First-principles data

Formula & Case & Method & m(AlBr) within the atomic spheres at t = 280.33 fs [μB] & m(AlBr) within the atomic spheres at t = 381.62 fs [μB] \\
\hline
surface obtained by adding 4.4 Br atoms per nm² to bare Al(110) & recoil ejection of AlBr from the surface, kick along the outward normal to the group AlBr as a whole, which has 7 Al-Al bonds to the surface and whose Al lies 2.31 Å below the highest atom, 0.90 nm² cell at 0 K, one trajectory after a recoil of 3.15 eV & r2SCAN molecular dynamics & 0.00 & 0.00 \\